Cr5Rh6Sb (C2/m) | DFT (r2SCAN) | average Bader volume of Cr: 10.5 Å³ | average Bader volume of Rh: 16.8 Å³ | average Bader volume of Sb: 16.4 Å³
Ba4GaBi8 (Pmm2, no. 25) | r2SCAN+rVV10 | average Bader volume of Ba: 29.1 Å³ | average Bader volume of Ga: 22.7 Å³ | average Bader volume of Bi: 40.5 Å³